Formula & Space group & Case & Functional & Remark & Result \\
\hline
monoclinic S2SbSc4 & #11 & V(Sc) (q = 0) (4-fold site), 28-atom supercell & optB88-vdW & - & DOS within ~0.4 eV of EF 0.629 states/eV per atom \\
Ir3Pt & R-3m & (11-20) surface, 5.5 Å film & GGA-PBEsol & - & calculated bandgap 0.00 eV \\
Mn2Nb Laves phase(10-10) surface & - & 8.2-Å-thick slab & GGA-PBEsol & - & electron work function 4.23 eV \\
tetragonal Al2CdTe4 & #111 & V(Al) (q = 0), 28-atom supercell & r²SCAN+D3(BJ)-ATM & doubtful & calculated maximum gap around the Fermi energy 0.732 eV \\
orthorhombic MoNi3Ru4 & #25 & - & HSE & - & E_f 0.21 eV per atom \\
rhombohedral CdIn4SSb4 & #160 & - & GGA-PBEsol & - & polycrystalline shear modulus in the Voigt-Reuss-Hill approximation 19.55 GPa; E_Hill 51.06 GPa; elastic modulus C11 74.28 GPa; elastic modulus C12 31.02 GPa; elastic modulus C13 26.13 GPa; elastic modulus C33 79.22 GPa \\
A15 PdV3 & - & As(Pd), 25% As doping & r²SCAN & - & DOS within ~0.4 eV of EF 0.968 states/eV per atom \\
Mg3Pt3Al2 & P63/mcm & Cd substituting for Al, 1 in 8 & GGA-PBEsol & - & DOS within ~0.4 eV of EF 0.384 states/eV per atom \\
trigonal AsAuSn(11-20) surface & #156 & 9.8-Å-thick slab & r²SCAN & - & DOS within ~0.2 eV of EF 0.533 states/eV per atom \\
rhombohedral Mo6Ta & #148 & - & r²SCAN & - & DOS within ~0.2 eV of EF 0.483 states/eV per atom \\
NaZrS2 & R-3m & (11-20) surface, 5.4 Å film & GGA-PBEsol & - & electron work function 3.60 eV \\
Ag2CuSnTe4 & I-42m & (100) surface, 6.1 Å film & GGA-PBEsol & - & surface energy γ 0.48 J/m² \\
trigonal Ag3AuPt2 & #164 & - & PET-OMat-S (machine-learned potential) & - & lowest zone-centre optic mode frequency (negative when imaginary) 56.76 cm⁻¹ \\
tetragonal Au2Nb3(110) surface & #139 & 4.8-Å-thick slab & HSE & doubtful: it includes the strain energy of another functional's geometry & surface energy γ 1.74 J/m² \\
hexagonal Al3As2Sb(10-10) surface & #186 & 3.6-Å-thick slab & r²SCAN & - & ionization energy 5.29 eV \\
monoclinic Fe2O7P2(010) surface & #14 & 14.7-Å-thick slab & r²SCAN & - & surface energy γ 0.66 J/m² \\